First-principles data

formula, case, functional, remark, binding energy between the layers in AbC AbC stacking [meV/Å²], sliding energy barrier from AbC AbC stacking [meV per unit cell], area-normalized sliding barrier from AbC AbC stacking [meV/Å²], sliding activation energy out of AbC BcA stacking [meV per unit cell], ideal interlayer shear strength for sliding from AbC AbC stacking [MPa]
parallel-oriented bilayer of CaI2 undergoing interlayer sliding from AbC AbC to AbC BcA order, "sites lettered from the bottom, anions in capitals", optB86b-vdW, not checked against measurements; sensitive to the choice of valence shells, 13.87, 19.82, 1.157, 14.69, 221